| formula | space group | case | functional | remark | substitutional energy [eV] |
|---|---|---|---|---|---|
| lead hafnium zirconium oxide Pb3HfZr2O9 | No. 156 | Sn atom occupying a Pb lattice site (Sn_Pb) (site 3 of 3), 1 in every 9 substituted | optB88-vdW | doubtful: it includes the strain energy of another functional's geometry | 0.17 |
| SnSb2Te4 | No. 166 | Hf atom occupying a Sb lattice site (Hf_Sb), 1 in every 8 substituted | MACE-MPA-0 (machine-learned potential) | doubtful: it includes the strain energy of another functional's geometry | -1.31 |